Simulation summary

[r2SCAN] ordered W0.1Mo0.9 (P4/mmm): cell length a = 3.149 Å, lattice parameter c = 15.79 Å, density = 11.11 g cm⁻³, mean nearest-neighbour (NN) spacing = 2.729 Å, minimum distance between any two atoms = 2.728 Å
[r2SCAN] MoZn3 (Pm-3m): cell length a = 3.826 Å, density = 8.663 g cm⁻³, mean nearest-neighbour (NN) spacing = 2.705 Å, minimum distance between any two atoms = 2.705 Å
[r2SCAN+D3(BJ)] AgS2 (Fmmm), Cu incorporated on the Ag sublattice, 1/10 substitution: cell length a = 3.678 Å, b lattice parameter = 10.50 Å, lattice parameter c = 12.71 Å, avg. dopant–NN distance (4 neighbors) = 2.341 Å, per-atom volume change ΔV/V0 = -0.737 %
[r2SCAN] NbLi2O3 (C2/m): cell length a = 5.215 Å, b lattice parameter = 8.828 Å, lattice parameter c = 5.223 Å
[PBEsol] PdCo (P-6m2), Al incorporated on the Co sublattice (next to 9 Co and 3 Pd), 6.25% Al-doped: cell length a = 2.652 Å, lattice parameter c = 16.82 Å, avg. dopant–NN distance (12 neighbors) = 2.587 Å, per-atom volume change ΔV/V0 = 0.427 %
[r2SCAN] HfGaAl (P4/nmm), Si substituting for Ga, 1 in 8: cell length a = 3.847 Å, lattice parameter c = 6.991 Å, avg. dopant–NN distance (9 neighbors) = 2.712 Å, per-atom volume change ΔV/V0 = -0.457 %
[r2SCAN] Sr3Si5 (P31m): cell length a = 7.193 Å, lattice parameter c = 4.546 Å
[r2SCAN] SnCdPSb (P1), Bi incorporated on the Sn sublattice, 1/10 substitution: cell length a = 6.275 Å, b lattice parameter = 6.271 Å, lattice parameter c = 7.518 Å, avg. dopant–NN distance (4 neighbors) = 2.840 Å, per-atom volume change ΔV/V0 = 1.185 %
[r2SCAN] InK3P2 (C2/c), Te incorporated on the P sublattice, 1/8 substitution: cell length a = 10.41 Å, b lattice parameter = 14.75 Å, lattice parameter c = 6.913 Å, avg. dopant–NN distance (2 neighbors) = 3.160 Å, per-atom volume change ΔV/V0 = 4.962 %
[r2SCAN] LN-type zinc tin trioxide, Mn incorporated on the Sn sublattice, 1/8 substitution: cell length a = 5.237 Å, lattice parameter c = 13.93 Å, avg. dopant–NN distance (6 neighbors) = 1.944 Å, per-atom volume change ΔV/V0 = -1.922 %
[r2SCAN] InHf2N (P6_3/mmc): cell length a = 3.230 Å, lattice parameter c = 14.82 Å; vs experiment: c = 14.74 Å (Cr2AlC type)
[r2SCAN+D3(BJ)] 6R-tantalum disulphide: cell length a = 3.342 Å, lattice parameter c = 35.76 Å; vs experiment: a = 3.34 Å (6R)
[r2SCAN] PbMgSe2 (C2/m): cell length a = 13.64 Å, b lattice parameter = 4.109 Å, lattice parameter c = 7.298 Å
[r2SCAN] Au7InGe2 (I4/mmm): cell length a = 4.357 Å, lattice parameter c = 20.02 Å
[r2SCAN] HfBiCuS4 (Imma): cell length a = 7.495 Å, b lattice parameter = 7.594 Å, lattice parameter c = 10.90 Å
[r2SCAN] cubic indium mononitride, Ag incorporated on the In sublattice, 1/16 substitution: cell length a = 5.002 Å, avg. dopant–NN distance (4 neighbors) = 2.235 Å, per-atom volume change ΔV/V0 = 0.185 %